Relaxed structures from a DFT study of interstitial Mg at the threading screw (c-type) dislocation in AlN (P63mc)

They can include metastable forms and reference structures, such as a clean host or a free molecule. Learned potentials proposed many of the starting structures, and made any amorphous part.

The defect in the dipole's cell (Al336MgN336, charge -2), relaxed in r2SCAN:
673
Lattice="17.0646 -18.8737 2.4891 20.2065 18.8737 -2.4891 0 0 9.9566" pbc="T T T"
N 26.649 11.676 -1.412
N 15.874 14.329 -1.365
N 17.386 11.673 -1.336
N 20.463 11.699 -1.206
N 23.556 11.7 -1.232
N 18.927 14.412 -1.122
N 22.023 14.406 -1.06
Al 14.228 9.906 -1.009
Al 26.669 9.87 -0.866
Al 15.788 7.234 -0.803
Al 17.347 9.895 -0.757
Al 15.805 12.56 -0.834
N 20.481 17.113 -0.831
Al 25.086 7.21 -0.723
Al 23.551 9.898 -0.679
Al 25.124 12.575 -0.672
Al 18.882 7.202 -0.623
Al 21.983 7.206 -0.594
Al 20.444 9.9 -0.644
Al 18.899 12.599 -0.632
Al 22.009 12.591 -0.576
Al 17.34 15.297 -0.554
Al 17.322 4.514 -0.525
Al 23.514 4.519 -0.467
Al 20.416 4.511 -0.425
Al 20.461 15.286 -0.412
Al 18.861 1.817 -0.188
Al 21.934 1.818 -0.159
Al 24.98 1.827 -0.211
N 4.934 4.516 -0.111
Al 17.294 -0.878 0.129
Al 20.403 -0.879 0.13
Al 1.841 0.885 0.065
Al 4.922 0.883 0.083
Al 32.899 0.887 0.093
Al 36.026 0.879 0.082
N 32.842 4.494 0.137
N 7.988 4.625 0.104
Al 14.105 -0.923 0.222
Al 23.494 -0.875 0.188
N 9.339 2.086 0.186
N 27.999 -1.995 0.267
Al 7.953 0.926 0.256
Al 26.538 -0.905 0.384
N 9.595 7.216 0.419
Al 15.761 -3.583 0.516
Al 6.466 3.6 0.482
N 11.071 -4.514 0.61
Al 25.07 -3.58 0.594
N 11.156 4.517 0.605
N 11.146 9.893 0.567
N 29.767 -4.504 0.689
Al 11.059 1.499 0.688
N 29.69 4.417 0.654
Al 12.664 -3.539 0.838
Al 31.336 3.434 0.787
Al 7.981 6.358 0.82
N 12.703 7.213 0.779
Al 26.61 -6.31 0.93
Al 29.723 -1.306 0.85
Al 9.451 3.782 0.895
N 28.182 7.166 0.882
N 14.256 9.898 0.891
Al 28.102 -3.682 1.01
N 26.635 9.867 1.034
N 7.988 -4.496 1.061
N 31.511 -1.933 1.056
N 12.861 1.971 1.056
N 14.266 4.561 1.121
N 15.805 7.215 1.097
N 17.362 9.894 1.141
N 15.83 12.574 1.058
Al 11.132 -6.301 1.184
N 9.573 -1.746 1.23
N 26.553 4.52 1.172
Al 29.778 6.216 1.248
Al 11.114 6.317 1.186
N 25.054 7.204 1.173
N 23.534 9.903 1.221
N 25.101 12.591 1.23
Al 9.571 -9.011 1.318
Al 29.736 -6.282 1.291
N 4.916 -4.479 1.345
N 18.884 7.187 1.276
N 21.97 7.196 1.307
Al 12.669 9.012 1.335
N 20.444 9.902 1.257
N 18.915 12.612 1.267
N 22.006 12.605 1.323
N 17.371 15.328 1.339
N 17.32 4.48 1.375
N 23.489 4.495 1.434
Al 9.572 -3.629 1.517
N 6.449 -1.78 1.528
N 20.405 4.483 1.476
Al 28.224 8.954 1.468
Al 14.228 11.703 1.472
N 20.473 15.307 1.486
Al 8.021 -6.313 1.556
Al 31.34 -3.662 1.596
N 34.434 -1.73 1.562
N 15.741 1.751 1.612
N 27.88 1.81 1.56
Al 12.692 3.689 1.579
Al 14.226 6.354 1.597
Al 15.783 9.017 1.634
N 3.376 -1.771 1.656
N 18.837 1.775 1.712
N 21.912 1.781 1.742
N 24.929 1.793 1.684
Al 28.118 3.637 1.678
Al 26.633 6.312 1.666
Al 25.095 8.99 1.734
Al 26.658 11.639 1.67
Al 17.348 11.692 1.743
Al 15.773 14.39 1.695
Al 17.319 6.305 1.838
Al 18.888 8.995 1.814
Al 23.556 11.688 1.847
Al 6.48 -3.615 1.917
Al 15.752 3.612 1.944
Al 20.425 6.301 1.944
Al 23.529 6.307 1.897
Al 21.991 8.999 1.851
Al 20.447 11.697 1.871
N 17.281 -0.928 2.025
N 20.394 -0.92 2.032
N 1.837 0.928 1.963
N 4.928 0.93 1.987
N 36.003 0.941 1.972
N 32.805 1.04 2.014
Al 25.055 3.619 2.032
Al 18.889 14.401 1.951
Al 22.011 14.383 2.017
Al 3.369 -3.6 2.068
N 14.079 -0.977 2.143
N 23.487 -0.922 2.095
Al 29.313 0.696 2.111
N 7.959 0.937 2.119
Al 18.856 3.608 2.114
Al 21.958 3.61 2.142
Al 7.899 -0.891 2.227
Al 32.812 -0.879 2.202
Al 10.685 -0.729 2.209
Al 14.112 0.949 2.216
Al 20.47 17.075 2.248
N 18.897 -14.364 2.311
N 18.859 -3.609 2.294
N 21.969 -3.608 2.328
Al 4.911 -0.912 2.329
N 26.531 -0.935 2.253
Al 35.972 -0.898 2.333
N 15.78 -14.359 2.374
N 15.743 -3.62 2.412
Al 1.818 -0.906 2.353
Al 17.287 0.912 2.373
Al 20.385 0.914 2.423
Al 23.453 0.918 2.448
Al 26.424 0.903 2.384
N 10.973 0.988 2.444
N 6.486 3.624 2.387
N 17.33 -11.679 2.5
N 20.439 -11.669 2.485
N 18.878 -8.983 2.529
N 17.315 -6.298 2.509
N 20.424 -6.289 2.468
N 25.075 -3.616 2.5
N 23.529 -11.636 2.616
N 15.769 -9.002 2.632
N 21.982 -8.969 2.573
N 23.536 -6.294 2.577
N 14.209 -11.68 2.667
N 14.206 -6.347 2.7
N 12.637 -3.69 2.744
Al 18.851 -1.78 2.705
Al 21.954 -1.778 2.742
N 29.568 -1.049 2.657
Al 3.377 1.786 2.659
Al 34.428 1.788 2.692
N 31.301 3.683 2.714
N 8.027 6.332 2.72
Al 17.341 -15.289 2.837
Al 20.44 -15.29 2.842
N 25.097 -8.984 2.761
N 26.639 -6.317 2.83
Al 15.729 -1.77 2.754
Al 6.45 1.788 2.773
N 9.556 3.698 2.753
N 12.64 -9.006 2.88
N 28.161 -3.677 2.894
Al 25.043 -1.778 2.89
Al 14.238 -15.299 2.961
Al 18.887 -12.592 3.022
N 11.07 -11.704 2.971
Al 17.321 -4.48 2.992
Al 20.42 -4.473 2.952
Al 9.498 1.852 3.049
Al 4.92 4.492 2.964
Al 15.785 -12.597 3.108
Al 21.978 -12.579 3.083
Al 17.338 -9.898 3.143
Al 20.431 -9.881 3.118
Al 18.88 -7.181 3.09
Al 21.973 -7.169 3.129
N 11.086 -6.316 3.085
Al 23.52 -4.475 3.056
N 11.154 6.285 3.086
Al 23.516 -9.859 3.243
N 9.534 -9.006 3.216
Al 15.79 -7.211 3.203
N 29.762 -6.307 3.188
Al 14.24 -4.549 3.192
Al 7.982 4.53 3.236
Al 32.9 4.521 3.174
N 29.734 6.291 3.151
N 12.704 8.981 3.236
Al 12.672 -12.611 3.335
Al 14.231 -9.903 3.315
Al 25.068 -7.184 3.314
Al 26.595 -4.51 3.345
Al 12.727 -1.969 3.336
Al 28.124 -1.835 3.253
Al 31.347 1.927 3.253
N 9.433 -3.734 3.386
N 31.334 -3.672 3.442
N 28.191 8.977 3.369
N 14.268 11.676 3.374
Al 26.629 -9.866 3.498
Al 12.678 -7.221 3.48
N 7.964 -6.34 3.456
N 12.66 3.524 3.477
N 28.05 3.768 3.53
N 14.24 6.277 3.492
Al 9.564 7.206 3.491
N 15.805 8.98 3.533
Al 11.12 -9.928 3.612
Al 28.178 -7.18 3.614
N 26.586 6.346 3.563
N 25.073 9.002 3.633
Al 11.122 9.904 3.648
N 17.385 11.669 3.64
N 26.642 11.662 3.571
N 15.882 14.348 3.593
Al 11.104 -4.531 3.675
Al 11.071 4.507 3.703
Al 29.744 4.496 3.724
N 17.336 6.272 3.737
N 18.905 8.975 3.713
N 23.555 11.701 3.747
Al 9.569 -7.23 3.84
Al 29.737 -4.5 3.765
N 6.444 -3.581 3.827
N 10.971 -1.377 3.811
N 29.619 1.376 3.796
N 15.77 3.565 3.835
N 20.429 6.279 3.843
N 23.514 6.29 3.797
N 21.991 8.99 3.752
N 20.466 11.692 3.772
N 25.04 3.595 3.933
Al 12.658 7.205 3.87
N 18.941 14.393 3.853
N 22.032 14.403 3.918
N 3.359 -3.573 3.967
N 18.863 3.577 4.012
N 21.955 3.581 4.041
Al 28.216 7.18 3.953
Al 14.225 9.898 3.97
N 7.924 -0.871 4.074
N 32.926 -0.727 4.085
N 14.104 0.865 4.13
Al 26.664 9.865 4.116
Al 15.807 12.568 4.122
N 20.516 17.103 4.147
Al 7.976 -4.607 4.176
Al 9.298 -2.067 4.21
Mg 30.989 -1.697 4.152
N 4.908 -0.876 4.228
N 36.013 -0.861 4.223
N 26.512 0.873 4.238
Al 14.185 4.495 4.175
Al 15.767 7.201 4.175
Al 17.34 9.886 4.218
N 1.832 -0.874 4.251
N 17.286 0.878 4.265
N 20.397 0.884 4.321
N 23.485 0.886 4.346
Al 12.433 1.768 4.289
Al 27.958 2.02 4.264
Al 26.587 4.599 4.283
Al 25.077 7.223 4.258
Al 20.442 9.894 4.334
Al 23.547 9.901 4.301
Al 18.903 12.587 4.344
Al 25.125 12.577 4.306
Al 4.912 -4.508 4.424
Al 18.874 7.194 4.353
Al 21.98 7.202 4.386
Al 22.01 12.59 4.402
Al 17.369 15.276 4.415
Al 17.296 4.501 4.451
Al 23.518 4.511 4.51
N 15.797 -1.825 4.649
N 18.881 -1.808 4.604
N 21.995 -1.804 4.643
Al 34.376 -1.761 4.613
N 3.423 1.818 4.557
Al 15.687 1.807 4.63
N 34.552 1.886 4.572
Al 20.412 4.505 4.553
Al 20.472 15.279 4.563
N 20.448 -15.256 4.742
N 17.341 -15.248 4.736
Al 3.369 -1.808 4.741
Al 6.45 -1.813 4.665
N 6.549 1.813 4.674
N 25.146 -1.798 4.798
Al 18.839 1.813 4.783
Al 21.95 1.818 4.826
Al 25.049 1.821 4.791
N 14.227 -15.225 4.852
N 18.893 -12.568 4.922
N 17.329 -4.505 4.891
N 20.438 -4.491 4.853
N 9.729 1.858 4.908
N 4.962 4.508 4.867
N 15.779 -12.561 5.006
N 21.997 -12.563 4.984
N 17.338 -9.888 5.042
N 20.443 -9.874 5.019
N 18.886 -7.188 4.99
N 21.995 -7.177 5.03
N 23.56 -4.489 4.959
Al 1.859 0.889 5.039
Al 36.05 0.901 5.034
Al 17.344 -17.083 5.138
N 23.545 -9.866 5.142
N 15.792 -7.227 5.101
N 14.267 -4.621 5.087
Al 17.337 -0.88 5.097
Al 20.434 -0.878 5.11
Al 4.963 0.881 5.071
Al 33.053 0.932 5.12
N 31.659 2.132 5.098
N 8.071 4.521 5.126
N 32.951 4.658 5.068
N 12.66 -12.533 5.223
N 14.217 -9.876 5.212
N 25.107 -7.19 5.213
N 26.678 -4.505 5.239
N 12.913 -2.085 5.17
N 28.36 -1.802 5.187
Al 14.298 -0.927 5.248
Al 23.554 -0.872 5.176
Al 8.153 0.921 5.183
Al 18.891 -14.389 5.39
N 26.664 -9.88 5.397
N 12.652 -7.215 5.382
Al 18.885 -3.574 5.373
Al 21.991 -3.569 5.408
Al 26.737 -0.861 5.355
N 9.611 7.205 5.388
Al 15.789 -14.39 5.459
N 11.093 -9.899 5.513
N 28.225 -7.195 5.515
Al 20.436 -6.269 5.547
Al 15.788 -3.598 5.477
Al 6.492 3.583 5.477
N 11.152 9.891 5.546
Al 17.343 -11.693 5.579
Al 20.436 -11.68 5.564
Al 18.888 -8.981 5.606
Al 17.341 -6.286 5.583
N 11.093 -4.516 5.574
Al 25.105 -3.56 5.589
Al 29.938 1.484 5.607
N 11.179 4.511 5.596
N 29.725 4.522 5.611
Al 14.238 -11.683 5.736
Al 23.519 -11.66 5.705
Al 15.799 -9.007 5.71
Al 21.981 -8.965 5.654
N 9.542 -7.214 5.74
Al 23.539 -6.263 5.658
N 29.815 -4.504 5.674
Al 11.187 -1.507 5.664
Al 25.083 -8.971 5.841
Al 14.268 -6.358 5.792
Al 9.588 3.533 5.816
Al 31.456 3.825 5.803
Al 8.023 6.302 5.791
N 12.7 7.2 5.766
Al 26.641 -6.273 5.908
Al 12.799 -3.783 5.874
Al 28.223 -3.542 5.94
N 28.179 7.2 5.858
N 14.257 9.887 5.869
Al 12.678 -9.011 5.957
N 9.384 -1.973 6.022
N 26.643 9.895 6.016
N 15.849 12.539 6.022
Al 11.123 -11.704 6.052
Al 11.131 -6.319 6.149
N 7.977 -4.562 6.08
N 28.126 1.904 6.125
N 14.255 4.492 6.057
N 15.799 7.194 6.07
N 17.366 9.876 6.116
N 12.673 1.74 6.228
N 26.577 4.548 6.171
Al 11.113 6.296 6.175
Al 29.771 6.278 6.245
N 25.061 7.215 6.156
N 20.449 9.897 6.235
N 23.538 9.908 6.2
N 18.923 12.598 6.246
N 25.112 12.604 6.206
Al 9.575 -9.013 6.292
Al 29.745 -6.273 6.273
N 4.918 -4.475 6.323
N 31.523 -1.832 6.254
N 18.888 7.182 6.253
N 21.977 7.193 6.286
Al 12.672 9.002 6.315
N 22.013 12.605 6.302
N 17.399 15.298 6.326
N 17.324 4.482 6.353
N 23.512 4.483 6.41
Al 28.225 8.979 6.45
Al 14.239 11.687 6.448
Al 9.552 -3.693 6.544
Al 31.373 -3.635 6.531
N 34.518 -1.78 6.513
N 15.798 1.78 6.533
Al 12.673 3.624 6.511
N 20.419 4.48 6.453
N 20.488 15.303 6.463
Al 8.017 -6.354 6.558
N 3.401 -1.769 6.641
N 6.501 -1.751 6.561
Al 28.154 3.637 6.622
Al 14.221 6.31 6.55
Al 15.782 9 6.607
Al 26.68 11.677 6.649
N 18.87 1.778 6.683
N 21.973 1.78 6.722
N 25.11 1.766 6.684
Al 26.642 6.332 6.659
Al 25.103 9.004 6.714
Al 17.362 11.666 6.722
Al 15.85 14.301 6.704
Al 17.322 6.304 6.816
Al 18.893 8.988 6.792
Al 21.997 8.997 6.829
Al 23.567 11.694 6.825
Al 6.488 -3.61 6.896
Al 30.104 -0.959 6.852
N 1.886 0.927 6.938
N 36.11 0.937 6.935
Al 15.762 3.616 6.921
Al 20.432 6.299 6.921
Al 23.539 6.303 6.872
Al 20.457 11.691 6.85
Al 18.916 14.384 6.934
N 17.397 -17.041 7.031
Al 3.377 -3.599 7.049
N 17.332 -0.926 7.003
N 20.434 -0.917 7.009
N 4.982 0.931 6.965
N 33.193 0.932 6.968
Al 25.089 3.613 7.011
Al 22.027 14.383 6.996
N 14.292 -0.941 7.113
N 23.556 -0.919 7.069
Al 32.984 -0.894 7.132
N 8.178 0.977 7.102
Al 18.868 3.609 7.088
Al 21.976 3.609 7.123
Al 8.129 -0.95 7.173
Al 11.569 0.71 7.2
N 30.379 0.769 7.176
Al 14.351 0.886 7.226
Al 20.492 17.071 7.225
N 18.914 -14.362 7.29
N 18.879 -3.606 7.273
N 21.992 -3.602 7.306
Al 1.846 -0.906 7.331
Al 4.954 -0.91 7.313
N 26.751 -0.936 7.265
Al 36.021 -0.903 7.289
Al 17.334 0.916 7.346
N 15.807 -14.341 7.359
N 20.437 -6.289 7.447
N 15.77 -3.621 7.383
N 11.27 -1.008 7.429
Al 20.426 0.917 7.396
Al 23.548 0.924 7.413
Al 26.771 0.971 7.378
N 6.51 3.621 7.372
N 17.345 -11.67 7.478
N 20.453 -11.672 7.464
N 18.888 -8.981 7.507
N 17.328 -6.297 7.485
N 25.114 -3.598 7.481
N 23.556 -11.666 7.6
N 14.24 -11.629 7.638
N 15.783 -8.985 7.61
N 21.995 -8.975 7.553
N 23.55 -6.287 7.557
Al 3.417 1.787 7.634
N 31.355 3.738 7.648
N 25.106 -8.987 7.738
N 14.224 -6.329 7.693
N 12.694 -3.703 7.733
Al 18.885 -1.776 7.686
Al 21.994 -1.77 7.717
Al 6.529 1.77 7.708
Al 34.602 1.795 7.708
Al 31.72 1.887 7.678
N 9.615 3.684 7.721
N 8.04 6.343 7.682
Al 17.357 -15.285 7.817
Al 20.457 -15.29 7.819
N 26.657 -6.316 7.801
N 28.232 -3.662 7.838
Al 15.804 -1.786 7.775
Al 25.124 -1.742 7.842
Al 14.257 -15.265 7.93
N 12.647 -8.986 7.859
Al 20.437 -4.471 7.93
Al 4.934 4.486 7.946
Al 18.897 -12.589 8
N 11.085 -11.667 7.961
Al 17.338 -4.482 7.966
Al 23.544 -4.462 8.035
Al 12.754 -1.859 8.038
Al 15.797 -12.578 8.08
Al 21.992 -12.588 8.065
Al 17.346 -9.89 8.123
Al 20.439 -9.882 8.097
Al 18.89 -7.18 8.068
Al 21.986 -7.169 8.107
N 11.09 -6.287 8.05
N 11.158 6.31 8.076
N 29.723 6.251 8.147
Al 23.531 -9.875 8.219
N 9.536 -8.979 8.195
Al 15.803 -7.2 8.189
N 29.779 -6.304 8.173
Al 14.27 -4.529 8.219
Al 8.011 4.545 8.165
Al 32.919 4.522 8.203
N 12.707 8.995 8.214
Al 12.721 -12.518 8.329
Al 14.246 -9.871 8.296
Al 25.08 -7.183 8.287
Al 26.634 -4.506 8.29
Al 9.527 1.964 8.31
N 28.191 8.969 8.35
N 14.267 11.682 8.349
N 31.433 -3.735 8.43
N 9.585 -3.53 8.442
Al 28.149 -1.907 8.4
N 12.812 3.728 8.38
Al 26.635 -9.876 8.473
Al 12.683 -7.203 8.454
N 8.003 -6.278 8.453
N 28.059 3.59 8.518
N 14.279 6.334 8.451
Al 9.565 7.211 8.474
N 15.815 9.001 8.508
Al 11.123 -9.897 8.595
Al 28.188 -7.181 8.593
N 26.599 6.313 8.551
N 25.081 8.998 8.611
Al 11.119 9.901 8.625
Al 11.175 -4.51 8.673
Al 29.768 -4.502 8.748
N 29.907 -1.276 8.671
Al 29.749 4.418 8.711
Al 11.142 4.527 8.664
N 17.346 6.284 8.718
N 18.909 8.98 8.692
N 21.993 8.993 8.729
Al 9.585 -7.204 8.831
N 6.474 -3.565 8.788
N 11.28 1.363 8.796
N 15.797 3.579 8.831
N 20.433 6.283 8.82
N 23.515 6.292 8.771
Al 12.674 7.222 8.836
N 3.378 -3.572 8.948
N 25.019 3.589 8.905
Al 28.218 7.165 8.941
N 32.988 -0.858 9.01
N 18.875 3.579 8.987
N 21.953 3.585 9.02
Al 8.056 -4.496 9.135
N 8.14 -0.866 9.087
Al 29.986 0.666 9.092
N 14.326 0.865 9.072
Al 31.554 -2.013 9.172
Al 9.805 -1.77 9.244
N 1.852 -0.876 9.23
N 4.962 -0.875 9.205
N 36.034 -0.87 9.192
N 17.334 0.878 9.244
Al 12.95 2.061 9.201
Al 26.612 4.531 9.238
Al 14.265 4.604 9.175
N 26.433 0.84 9.284
N 20.395 0.881 9.292
N 23.442 0.875 9.301
Al 4.942 -4.495 9.399
N 3.392 1.819 9.532
N 31.447 1.844 9.546
Al 6.556 -1.806 9.581
N 18.845 -1.808 9.586
N 21.951 -1.811 9.615
Al 34.455 -1.794 9.617
N 6.464 1.829 9.603
Al 27.979 1.803 9.606
N 34.492 1.823 9.603
N 20.466 -15.255 9.719
N 17.361 -15.246 9.719
Al 3.402 -1.807 9.711
N 15.713 -1.811 9.677
N 25.033 -1.831 9.733
Al 15.791 1.813 9.673
N 14.25 -15.231 9.84
N 20.419 -4.493 9.83
N 18.896 -12.564 9.9
N 17.301 -4.497 9.869
N 23.531 -4.502 9.934
N 12.537 -1.863 9.896
N 15.784 -12.551 9.981
N 22.002 -12.568 9.964
N 17.331 -9.877 10.022
N 20.439 -9.875 9.997
N 18.874 -7.184 9.969
N 21.984 -7.182 10.006
Al 17.406 -17.082 10.12
N 23.54 -9.871 10.116
N 15.766 -7.196 10.086
N 14.186 -4.521 10.109
N 12.677 -12.533 10.229
N 14.215 -9.868 10.195
N 25.087 -7.21 10.186
N 26.616 -4.573 10.188
Al 15.806 -14.376 10.431
Al 18.905 -14.384 10.368
N 26.661 -9.88 10.375
N 12.636 -7.206 10.352
Al 18.866 -3.574 10.35
Al 21.971 -3.573 10.383
Al 20.439 -11.68 10.542
N 11.087 -9.903 10.494
N 28.214 -7.2 10.494
Al 20.426 -6.269 10.524
Al 17.344 -11.685 10.557
Al 18.884 -8.978 10.585
Al 21.977 -8.967 10.629
Al 17.328 -6.277 10.566
Al 23.526 -6.273 10.632
Al 14.249 -11.674 10.728
Al 23.524 -11.662 10.674
Al 15.789 -8.988 10.691
N 9.543 -7.207 10.728
Al 25.074 -8.981 10.817
Al 14.225 -6.305 10.765
Al 12.672 -9.004 10.936
Al 11.114 -11.715 11.032
N 17.369 -17.052 12.019
